Simulation summary

r2SCAN with HSE06 band edges predicts that Sn on Se's site in MgZn3Se4 (space group P-43m) (an ordered alloy, in the growth that favours it most, with chemical potentials relative to the elements of 0 eV for Sn and -1.7 eV for Se) (remark: not checked against measurements) has a formation energy (EF = Eg/2) of 2.57 eV.